Calculated properties

According to PBEsol ΔSCF on r²SCAN+rVV10 geometries, a surface In atom (bonded to 3 P, and to Cl of the adsorbate; 0.3 Å below the adsorbate-free surface's top heavy atom) beside reacted SiCl4 (split into Cl3Si (on P) and Cl (on In)) on bare InP(110) surface (coverage = 0.68/nm2) (remark: its lab check passed, but had no case like this; its calibration, in a metal, may not carry over; other products may be lower) has a core-level In 3d5/2 binding energy (from the vacuum level of the adsorbate-free surface, calibrated to one measured line) of 449.19 eV.
According to r²SCAN ΔSCF on r²SCAN+rVV10 geometries, a surface In atom (bonded to 5 O; 1.3 Å below the adsorbate-free surface's top heavy atom) beside reacted SiMe3Cl (split into C3H9Si (on O) and Cl (on In)) on bixbyite-phase In2O3(111) after hydroxylation, with 3.4 OH/nm² in bridging positions (coverage = 0.56/nm2) (remark: its lab check passed, but had no case like this; its calibration, in a metal, may not carry over; other products may be lower) has a core-level In 3d5/2 binding energy (from the vacuum level of the adsorbate-free surface, calibrated to one measured line) of 448.50 eV.